DFT results

According to PBEsol ΔSCF on r2SCAN+rVV10 geometries, a surface C atom (bonded to 2 H and O, and to O of the adsorbate; 0.1 Å below the adsorbate-free surface's top heavy atom) beside reacted O2 (turned into HO2 (with H from the slab, on C)) on α-cristobalite SiO2(101) surface with 4.9 OCH3 groups per nm² (coverage 0.61 × 10¹⁴ cm⁻²) (remark: its lab check passed, but had no case like this; other products may be lower) has a C 1s binding energy (referenced to the vacuum level of the adsorbate-free surface, calibrated to one measured line) of 292.65 eV.
At the PBEsol ΔSCF on r2SCAN+rVV10 geometries level, a C atom (in C6H18N3Zr; bonded to 3 H and N; one of 6 alike) of the adsorbed product of the step Zr(NMe2)4 → Zr(NMe2)3* + NMe2* on bare wurtzite ZnO(10-10) (coverage 0.75 per nm²) (remark: its lab check passed, but had no case like this; the product may have lower forms) shows a C 1s binding energy (referenced to the vacuum level of the adsorbate-free surface, calibrated to one measured line) of 291.19 eV.
According to HSE06 ΔSCF on r2SCAN+rVV10 geometries, a C atom (bonded to 3 H and C; one of 2 alike) of intact adsorbed iPrOH on pristine GaN (10-10) facet (coverage 1.01 × 10¹⁴ cm⁻²) (remark: its lab check passed, but had no case like this; at best metastable, as a reacted form is lower) has a C 1s binding energy (referenced to the vacuum level of the adsorbate-free surface, calibrated to one measured line) of 290.00 eV.
According to RPBE ΔSCF on r2SCAN+rVV10 geometries, a C atom (bonded to 3 F, and to Ru of the surface) of intact adsorbed CF3 on Ru(0001)-(2×2) with 0.25 ML of O in hcp sites (coverage 0.99 × 10¹⁴ cm⁻²) (remark: its lab check passed, but had no case like this) has a C 1s BE (vs. EF, one-point calibration to experiment) of 288.85 eV.
At the r2SCAN ΔSCF on r2SCAN+rVV10 geometries level, a C atom (bonded to 3 H and N) of intact adsorbed MeNH2 on bare Mo(110) slab (coverage 0.89 × 10¹⁴ cm⁻²) (remark: its lab check passed, but had no case like this) shows a C 1s BE (vs. EF, one-point calibration to experiment) of 285.98 eV.
According to r2SCAN ΔSCF on r2SCAN+rVV10 geometries, a C atom (in C2H5N; bonded to 3 H and N) of reacted SiMe2(NMe2)2 (split into C4H12NSi (on Ta), C2H5N (on Ta) and H (on Ta)) on bare Ta(110) slab (coverage 0.81 × 10¹⁴ cm⁻²) (remark: its lab check passed, but had no case like this; other products may be lower) has a C 1s BE (vs. EF, one-point calibration to experiment) of 285.57 eV.
According to HSE06 ΔSCF on r2SCAN+rVV10 geometries, a C atom (in C6H15O3Ti; bonded to 2 H, O and C; one of 3 alike) of the adsorbed product of the step O-H* + Ti(OEt)4 → O-Ti(OEt)3* + EtOH on hydroxylated (001) face of anatase-phase TiO2 bearing 4.7 terminal OH groups per square nanometer (coverage 0.78 × 10¹⁴ cm⁻²) (remark: its lab check passed, but had no case like this; the real surface's full reconstruction is left out; the product may have lower forms) has a C 1s binding energy (referenced to the vacuum level of the adsorbate-free surface, calibrated to one measured line) of 291.87 eV.
According to PBEsol ΔSCF on r2SCAN+rVV10 geometries, a C atom (in C2H7N, which has no bond to the surface; bonded to 3 H and N; one of 2 alike) of reacted Hf(NMe2)4 (split into C6H19HfN3 (with H from the slab, on Hf and O) and C2H7N (with H from the slab, with no bond to the surface)) on hydroxylated m-HfO2(-111) surface with terminal OH, bridging OH and H2O coverages of 2.3, 2.3 and 2.3 nm⁻² (coverage 0.76 × 10¹⁴ cm⁻²) (remark: its lab check passed, but had no case like this; other products may be lower) has a C 1s binding energy (referenced to the vacuum level of the adsorbate-free surface, calibrated to one measured line) of 291.15 eV.
At the RPBE ΔSCF on r2SCAN+rVV10 geometries level, a C atom (bonded to 3 H and Si; one of 3 alike) of intact adsorbed SiMe3Cl on bare Pt(111) slab (coverage 0.94 × 10¹⁴ cm⁻²) (remark: its lab check passed, but had no case like this; at best metastable, as a reacted form is lower) shows a C 1s BE (vs. EF, one-point calibration to experiment) of 283.62 eV.
According to r2SCAN ΔSCF on r2SCAN+rVV10 geometries, a C atom (in C5MoO5; bonded to O and Mo; one of 5 alike) of reacted Mo(CO)6 (split into C5MoO5 (on Ge and Si) and CO (on Si)) on p(2×2) asymmetric-dimer phase of clean Si0.5Ge0.5(100) (coverage 0.82 × 10¹⁴ cm⁻²) (remark: its lab check passed, but had no case like this; one random arrangement of the alloy; other products may be lower; less sure, as electrons probably drifted into a level that the hole pulls down) has a C 1s binding energy (referenced to the vacuum level of the adsorbate-free surface, calibrated to one measured line) of 291.55 eV.
At the r2SCAN ΔSCF on r2SCAN+rVV10 geometries level, a C atom (bonded to O, and to Ge of the surface) of intact adsorbed CO on bare Ge(100) in the p(2×2) buckled-dimer reconstruction (coverage 0.78 × 10¹⁴ cm⁻²) (remark: less sure, as electrons probably drifted into a level that the hole pulls down) shows a C 1s binding energy (referenced to the vacuum level of the adsorbate-free surface, calibrated to one measured line) of 291.51 eV.
According to PBEsol ΔSCF on r2SCAN+rVV10 geometries, a C atom (in C4CrO4; bonded to O and Cr; one of 3 alike) of reacted Cr(CO)6 (split into C4CrO4 (on Ir), CO2 (with O from the slab, with no bond to the surface) and CO (on Ir)) on Ir(111)-(2×2) with 0.25 ML of O in fcc sites (coverage 0.98 × 10¹⁴ cm⁻²) (remark: its lab check passed, but had no case like this; other products may be lower) has a C 1s BE (vs. EF, one-point calibration to experiment) of 285.70 eV.
According to PBEsol ΔSCF on r2SCAN+rVV10 geometries, a C atom (bonded to 2 H, C and Zn; C-C 1.52 Å, C-Zn 2.07 Å) of intact adsorbed ZnEt2 on bare β-Si3N4(10-10) (coverage 0.76 per nm²) (remark: its lab check passed, but had no case like this; at best metastable, as a reacted form is lower) has a C 1s binding energy (referenced to the vacuum level of the adsorbate-free surface, calibrated to one measured line) of 289.48 eV.
At the PBEsol ΔSCF on r2SCAN+rVV10 geometries level, a C atom (in C2H5Zn; bonded to 3 H and C, and to Cu of the surface) of reacted ZnEt2 (split into C2H5Zn (on Cu and O) and C2H5O (with O from the slab, with no bond to the surface)) on bare Cu2O(111) (coverage 0.81 per nm²) (remark: its lab check passed, but had no case like this; another termination may be more stable; the surface is metastable, as it has a lower form; includes a rearrangement of the slab; other products may be lower) shows a C 1s binding energy (referenced to the vacuum level of the adsorbate-free surface, calibrated to one measured line) of 290.21 eV.
At the r2SCAN ΔSCF on r2SCAN+rVV10 geometries level, a C atom (bonded to N and 3 C; one of 2 alike) of intact adsorbed W(NtBu)2(NMe2)2 on bare Cu(111) slab (coverage 0.67 × 10¹⁴ cm⁻²) (remark: its lab check passed, but had no case like this) shows a C 1s BE (vs. EF, one-point calibration to experiment) of 286.25 eV.
According to r2SCAN ΔSCF on r2SCAN+rVV10 geometries, a C atom (bonded to H, O and 2 C) of intact adsorbed AlMe2(OiPr) on F-terminated amorphous Al2O3 (7.2 F nm⁻²) (coverage 0.90 × 10¹⁴ cm⁻²) (remark: its lab check passed, but had no case like this; one small patch, and a learned potential made the glass; the surface is metastable, as it has a lower form; a bond of the surface opens) has a C 1s binding energy (referenced to the vacuum level of the adsorbate-free surface, calibrated to one measured line) of 292.74 eV.
According to PBEsol ΔSCF on r2SCAN+rVV10 geometries, a C atom (bonded to 4 F) of intact adsorbed CF4 on ZrO2(-111) (monoclinic, clean surface) (coverage 0.75 × 10¹⁴ cm⁻²) (remark: its lab check passed, but had no case like this; less sure, as electrons probably drifted into a level that the hole pulls down) has a C 1s binding energy (referenced to the vacuum level of the adsorbate-free surface, calibrated to one measured line) of 300.83 eV.
At the PBEsol ΔSCF on r2SCAN+rVV10 geometries level, a C atom (bonded to H, O and 2 C) of intact adsorbed iPrOH on pristine InP (110) facet (coverage 0.68 × 10¹⁴ cm⁻²) (remark: its lab check passed, but had no case like this) shows a C 1s binding energy (referenced to the vacuum level of the adsorbate-free surface, calibrated to one measured line) of 291.79 eV.
According to PBEsol ΔSCF on r2SCAN+rVV10 geometries, a C atom (in C4H12O4Ti; bonded to 3 H and O; one of 4 alike) of reacted Ti(OMe)4 (turned into C4H12ClO4Ti (with Cl from the slab, on Si)) on Cl-terminated Si(100)-(2×1) (one Cl per dimer atom) (coverage 0.85 × 10¹⁴ cm⁻²) (remark: its lab check passed, but had no case like this; other products may be lower) has a C 1s binding energy (referenced to the vacuum level of the adsorbate-free surface, calibrated to one measured line) of 291.76 eV.
At the PBEsol ΔSCF on r2SCAN+rVV10 geometries level, a C atom (in C6H16HfN2; bonded to 3 H and N; one of 2 alike) of the adsorbed product of the step O-H* + O-Hf(NEtMe)3* → (O)2Hf(NEtMe)2* + HNEtMe (earlier: Hf(NEtMe)4 binds at O-H and loses NEtMe as HNEtMe) on amorphous Ta2O5 with 4.7 OH per nm² (coverage 0.79 per nm²) (remark: its lab check passed, but had no case like this; one small patch, and a learned potential made the glass; the surface is metastable, as it has a lower form; the product may have lower forms) shows a C 1s binding energy (referenced to the vacuum level of the adsorbate-free surface, calibrated to one measured line) of 290.31 eV.
At the r2SCAN ΔSCF on r2SCAN+rVV10 geometries level, a C atom (bonded to O and S, and to N of the surface) of intact adsorbed COS on pristine TiN (100) facet (coverage 0.86 × 10¹⁴ cm⁻²) (remark: its lab check passed, but had no case like this) shows a C 1s BE (vs. EF, one-point calibration to experiment) of 286.93 eV.
At the PBEsol ΔSCF on r2SCAN+rVV10 geometries level, a C atom (in C4H10Ga; bonded to 3 H and C; one of 2 alike) of reacted GaEt3 (split into C4H10Ga (on As) and C2H5 (on Ga)) on pristine GaAs (110) facet (coverage 0.74 × 10¹⁴ cm⁻²) (remark: its lab check passed, but had no case like this; other products may be lower) shows a C 1s binding energy (referenced to the vacuum level of the adsorbate-free surface, calibrated to one measured line) of 289.42 eV.
According to HSE06 ΔSCF on r2SCAN+rVV10 geometries, a C atom (in C4H10AlO; bonded to H, O and 2 C) of reacted AlMe2(OiPr) (split into C4H10AlO (on Al and N) and CH3 (on Al)) on bare AlN(10-10) (coverage 0.59 per nm²) (remark: its lab check passed, but had no case like this; other products may be lower) has a C 1s binding energy (referenced to the vacuum level of the adsorbate-free surface, calibrated to one measured line) of 291.72 eV.
At the PBEsol ΔSCF on r2SCAN+rVV10 geometries level, a C atom (bonded to H and 2 C, and to Ni of the surface) of adsorbed MgCp2 (with a ligand detached from its metal) on bare NiAl(110) (coverage 1.08 per nm²) (remark: its lab check passed, but had no case like this; partly dissociated, with a bond stretched by over 18%) shows a C 1s BE (vs. EF, one-point calibration to experiment) of 284.14 eV.